ordered Ba₂AsCl₀.₅Br₀.₅ (P2/m, monoclinic) / DFT (PBEsol) (remark: doubtful) / orientationally averaged electronic relative permittivity εr,∞: 6.324 / directionally averaged long-wavelength refractive index: 2.515